DFT-HSE06 gives a neutral vacant lithium site in K$_{2}$Li$_{2}$HfSe$_{4}$ (C2/m) (vs. pure elements, 27 atoms/cell) (remark: doubtful: it includes the strain energy of another functional's geometry) a formation energy E$_{f}$ of 3.3 eV.
PET-OMat-S (machine-learned potential) gives a neutral Se-on-S antisite (site 1 of 5) in Zn7S5SeTe (R3m) (42-atom cell, from the pure elements) a formation energy E$_{f}$ of 0.2 eV.
PET-MAD-S 1.6 (machine-learned potential) predicts that a neutral vacant selenium site in PbSnSSe (P2/m) (vs. pure elements, 32 atoms/cell) has a formation energy E$_{f}$ of 2.0 eV.
DFT-r2SCAN gives neutral oxygen in an interstitial position in PtBi$_{2}$ (P-3m1) (Bi-rich limit, 27-atom supercell) (remark: doubtful) a formation energy E$_{f}$ of -0.6 eV.
r²SCAN+SOC predicts that neutral antisite zinc on the gallium sublattice in Zn$_{3}$Ga$_{3}$Al (R-3) (vs. pure elements, 28 atoms/cell) (remark: doubtful: it includes the strain energy of another functional's geometry) has a formation energy E$_{f}$ of 0.0 eV.
r²SCAN+SOC gives a neutral Zn vacancy (site 1 of 3) in CdHgZn3Te5 (P1) (30-atom cell, from the pure elements) (remark: doubtful: it includes the strain energy of another functional's geometry) a formation energy E$_{f}$ of 2.1 eV.
SevenNet-0 (machine-learned potential) gives neutral antisite indium on the sodium sublattice in NaCd$_{2}$InS$_{4}$ (I-42m) (vs. pure elements, 32 atoms/cell) a formation energy E$_{f}$ of 1.3 eV.
DFT-PBEsol gives a neutral N-on-C antisite in Sc4CNSe2 (P2/m) (32-atom cell, from the pure elements) a formation energy E$_{f}$ of -2.2 eV.